La<sub>3</sub>Ni<sub>7</sub>Al<sub>2</sub> (space group R-3m) / r²SCAN / width of hyperbolic range: 0.00 eV / mean interband ε2 from 800 to 2500 nm: 49
ScRu<sub>2</sub>Al (space group P4/mmm) / r²SCAN / width of hyperbolic range: 0.00 eV / mean interband ε2 from 800 to 2500 nm: 22
Ca<sub>2</sub>Pt<sub>5</sub>Be<sub>4</sub> (space group Fmmm) / r²SCAN / width of hyperbolic range: 0.00 eV / mean interband ε2 from 800 to 2500 nm: 43
Ta<sub>2</sub>V<sub>3</sub>Ge (space group P6<sub>3</sub>/mmc) / r²SCAN / width of hyperbolic range: 0.00 eV / mean interband ε2 from 800 to 2500 nm: 43